Calculated properties

In experiments on HfTiO4 (orthorhombic, Pbcn), the optical gap is 3.42 eV (nanostructure, nanocrystalline sputtered film, allowed indirect transition, optical transmission). DFT-r2SCAN gives HfTiO4 (P-4m2, #115) (P = 3 GPa) a theoretical band gap of 2.8 eV.